rock-salt ThN (Fm-3m), (001) surface, 7.7 Å film by HISS -> calculated VBM–CBM gap 0.0 eV
MnCo$_{2}$Al (Fm$\bar{3}$m, No. 225) by DFT (LDA) -> near-Fermi-level density of states (DOS, window half-width ≈ 0.4 eV) 0.763 states/eV per atom, spin polarisation in the vicinity of the Fermi level 71.18 %, maximum spin magnetic moment on a single atom 2.500 μ_B
MgSc$_{3}$In (001) surface (Cmcm, No. 63), 4.6 Å film by PET-OMat-S (machine-learned potential) -> surface energy per unit area 1.0 J m-2
AuAg$_{4}$In (100) surface (Cmmm, No. 65), 6.1 Å film by DFT (r2SCAN) -> electron work function 4.3 eV
Mg2AuIn (P4/mmm), neutral B interstitial, 32-atom cell, from the pure elements by SOGGA (remark: doubtful: it includes the strain energy of another functional's geometry) -> formation energy 2.2 eV
Cd$_{2}$ZnSSe$_{2}$ (Pm, No. 6), neutral vacant Cd site (VCd) (site 1 of 4), 48-atom cell by DFT (r2SCAN) (remark: doubtful: the moment doesn't fit the electron count, so bands are partly filled on this k-mesh) -> total magnetic moment per cell 1.455 μ_B, maximum spin magnetic moment on a single atom 0.220 μ_B
PdIn (Pm-3m), V substituting for In, 1 in 16 by hybrid DFT (HSE06) (remark: doubtful: the run may have ended in a false, metastable or unconverged electronic or spin state) -> near-Fermi-level density of states (DOS, window half-width ≈ 0.4 eV) 0.328 states/eV per atom, spin polarisation in the vicinity of the Fermi level 10.09 %, total magnetic moment per cell 2.724 μ_B, maximum spin magnetic moment on a single atom 2.530 μ_B
TiTa$_{4}$Mn$_{5}$ (P4/mmm, No. 123) by PET-OMat-S (machine-learned potential) (remark: without LO-TO splitting) -> maximum zone-center phonon frequency (no LO-TO splitting) 317 cm⁻¹
RhCo$_{3}$Ni$_{2}$Al$_{6}$ (001) surface (C2/m, No. 12), 12.2 Å film by HSEsol -> magnetic moment 0.3 Bohr magnetons per atom
Li$_{2}$BaAs$_{2}$ (100) surface (I4/mmm, No. 139), 13.5 Å film by PBEsol+D3 (remark: doubtful: it includes the strain energy of another functional's geometry) -> surface energy per unit area 1.1 J m-2
Pt$_{2}$CuIn$_{4}$ (11$\bar{2}$0) surface (R$\bar{3}$m, No. 166), 6.4 Å film by DFT (PBEsol) -> surface energy per unit area 1.0 J m-2
WCl$_{3}$Br (C2/m, No. 12), substitutional Se impurity at the Br site (SeBr), 1 in 6 by r2SCAN+D3(BJ) (remark: doubtful) -> total magnetic moment per cell 1 μ_B